With r²SCAN-D4/SMD//B3LYP-D4 with no outer waters, we obtain for the aqueous complexation reaction [Ru(H<sub>2</sub>O)<sub>6</sub>]³⁺ + C<sub>4</sub>H<sub>2</sub>O<sub>4</sub>²⁻ = [Ru(C<sub>4</sub>H<sub>3</sub>O<sub>4</sub>)(OH)(H<sub>2</sub>O)<sub>4</sub>]⁺ + H<sub>2</sub>O (ligand, in any protonation state: maleate) (remark: the same calculation in ωB97M-V/SMD missed its lab check; the method's mean absolute error on like measurements is 8.8 log units) a log K for binding at 25 °C of 27.3.
Calculations on a Si dangling bond (backed by three N) near the interface of SiO2 on Si3N4 (model 2) (within non-crystalline Si<sub>3</sub>N<sub>4</sub>, 5.4 Å from interface no. 1) with DFT-HSE06 (remark: one site in one model; a metastable level; the defect moves or rebonds away from this site; this method missed its lab check; includes rebonding) yield a vertical transition level relative to the a-Si<sub>3</sub>N<sub>4</sub> valence band maximum, q = 0 → -1 of 4.17 eV and a ΔQ between the relaxed geometries of charge states 0 and -1 of 7.1 amu^½ Å.
With rev-vdW-DF2//r²SCAN+rVV10, we obtain for SiMe3(NMe2) adsorbed on hydroxylated wurtzite ZnO(0001), with 5.6 bridging OH per nm² (non-dissociative adsorption, θ = 0.92 nm⁻²) (remark: not checked against measurements; the slab has an unscreened polarization field; a bond of the surface opens) an adsorption energy E<sub>ads</sub> (negative = exothermic) of -0.69 eV.
Calculations on the gas-phase dissociation InH(NH2)2⁻ → InH(NH2)⁻ + NH2 with ωB97M-V//ωB97X-D3(BJ) (remark: not checked against measurements; a structure keeps a stray imaginary mode) yield an energy of dissociation at 0 K of 1.96 eV.
With ωB97M-V//r²SCAN+rVV10, we obtain for the etch step *Hf + *OH + HBr(g) → *Hf-Br + H2O(g) (HBr turning OH into H2O; once the site has reacted with 1 HBr) on clean surface of amorphous HfO<sub>2</sub> (periodic surface cell, 1.19 nm² in area) (remark: not checked against measurements; a better way to the gas may need less; one patch of a glass that a learned potential made) an E<sub>des</sub> of the gaseous product of 0.79 eV.
With ωB97M-V/SMD//B3LYP-D4, we obtain for the aqueous cleavage of the Si-N bond of Si(SiH3)(NH2)2-NHSiH3 (a cluster model of silicon-rich nitride) by F⁻ (3 additional explicit H₂O, etchant at 1 mol L⁻¹, associative reaction path) (remark: this method missed its lab check) an E<sub>elec</sub>(RC) rel. to isolated reactants of -47.1 kJ mol⁻¹, an electronic energy of transition state 1 (silicon–fluorine bond formation) referenced to the infinitely separated reactants of -22.0 kJ mol⁻¹, an electronic energy of intermediate 1 (adduct) referenced to the infinitely separated reactants of -48.1 kJ mol⁻¹, an electronic energy of the second transition state (hydrogen transfer) with respect to the isolated reactants of -3.7 kJ mol⁻¹, a ΔE<sub>el</sub>(separated reactants → adduct IM2) of -11.3 kJ mol⁻¹ and an electronic energy of the post-reaction complex with respect to the separated reactants of -75.5 kJ mol⁻¹.
With RPBE, we obtain for Zr segregant at the Ta-terminated Cu(111)/WC-type TaN(0001) coincidence interface (A = 0.66 nm² per solute, coincidence lattice of 4:3 surface meshes, azimuthal rotation 30°, TaN strained by -0.6% and -0.6%) (remark: the same calculation in r2SCAN missed its lab check; an idealized interface, with no sites tried inside the TaN; the conductor would break within itself first) a Rice-Wang ΔW<sub>sep</sub> per solute, solute retained on the cleaved TaN surface (< 0 embrittling) of 0.07 eV.
Calculations on the exchange reaction In(CH<sub>3</sub>)<sub>3</sub>(g) + BCl<sub>3</sub>(g) → In(CH<sub>3</sub>)<sub>2</sub>Cl(g) + BCl<sub>2</sub>CH<sub>3</sub>(g) with ωB97X-D3(BJ) yield a molar reaction entropy Δ<sub>r</sub>S at T = 298 K and p = 1 bar of 2.5 J/(mol K) and a zero-point vibrational energy contribution to the heat of reaction of 5.7 kJ mol⁻¹.